Simulation summary

Formula & Case & Method & Remark & Bulk energy difference ΔE (equally strained parent crystal minus unstrained monoclinic P21/c) [meV per cation] \\
\hline
a free-standing (111) film of 5 cation layers cut from cubic (Fm-3m) ZrO2 & at +3% biaxial strain, bare, held to its symmetry & LDA on r²SCAN+rVV10 geometries & not checked against measurements & 183.2 \\
a free-standing (011) film of 8 cation layers cut from polar orthorhombic (Pca21) Hf0.5Zr0.5O2 & polar axis c, Hf and Zr in alternate planes, at -1.5% biaxial strain, bare & HSE06 on r²SCAN+rVV10 geometries & not checked against measurements & 84.4 \\